First-principles data

Task: estimate the r²SCAN result for Zr2VSi (space group P42/n).
Answer: D_calc 5.72 g/cm³, decomposition energy ΔEd (compound minus competing phases) 218 meV per atom, cohesive energy (E_coh) 5.58 eV atom⁻¹ and electronic DOS g(EF) 0.62 per eV per atom

Q: What does PBEsol+DMFT at 600 K with a fixed double counting, paramagnetic give for CoNi (space group P-6m2, No. 187) (double counting: fixed, bands: pbesol, kelvin: 600)?
A: The DMFT gap in the paramagnetic phase is 0.0 eV, the DMFT mass enhancement is 2.06, the DMFT electronic specific heat coefficient per formula unit is 33.2 mJ/(mol K²), the largest dynamically screened local magnetic moment along a single axis in the paramagnetic phase (DMFT) is 0.80 μB and the largest equal-time local moment ⟨m_z²⟩^(1/2) from dynamical mean-field theory (DMFT) is 1.63 μB.

Q: What does r²SCAN give for HfZn3 (space group P-3m1, No. 164)?
A: The formation energy per atom is -0.22 eV atom⁻¹.

Task: estimate the r²SCAN result for Li2NiMn2AlO8 (space group C2/m, No. 12).
Answer: mean atomic volume 9.3 Å³ per atom